DFT results

crystal & symmetry & method & calculated bandgap energy [eV] \\
\hline
SnGeSi$_{4}$ & P3m1, #156 & PBE0 & 1.40 \\
Si$_{11}$C & P3m1, #156 & HSE06 hybrid DFT & 0.00 \\